ordered Si$_{0.5}$Ge$_{0.5}$ in Pmna, #53, (001) biaxial strain, ε$_∥$ = -3%, ε$_⊥$ = 0; r2SCAN; lowest optical phonon at the zone centre (negative if imaginary) 76.87 cm⁻¹
HfZrNbN$_3$ in Imm2, #44; PET-OMat-S (machine-learned potential); lowest optical phonon at the zone centre (negative if imaginary) 103.0 cm⁻¹
Rh$_3$Ge in Pm-3m, #221; LDA; lowest optical phonon at the zone centre (negative if imaginary) 118.0 cm⁻¹
ordered AlP$_{0.25}$As$_{0.75}$ in R3m, #160, (0001) biaxial strain, ε$_∥$ = +3%, ε$_⊥$ = 0; PBEsol; lowest optical phonon at the zone centre (negative if imaginary) 61.04 cm⁻¹; mean electronic relative permittivity 9.588; long-wavelength refractive index (mean over directions) 3.096